DFT results

cubic Hf$_{4}$Co$_{7}$Ge$_{6}$ (hafnium cobalt germanide) (Im$\bar{3}$m, No. 229), Hf-site La, 1 out of 8 / MS0 / density of states within about 0.4 eV of the Fermi energy 0.485 states/eV per atom